Computed values

* monoclinic HfO$_{2}$, substitutional Zr on the Hf site, charge -1, spin 1/2, about C1 symmetry, nucleus: Hf with 7 O at 2.05 to 2.25 Å, 5.77 Å from the atom with the most spin: hybrid DFT (HSE06) (remark: hardly checked against measurements for such a metal; the orbital term is left out, and may be large; the isotropic part lacks core polarization) isotropic component of the ¹⁷⁷Hf hyperfine tensor 8.65 MHz, ¹⁷⁷Hf anisotropic hyperfine parameter b (A∥ = a + 2b) -0.23 MHz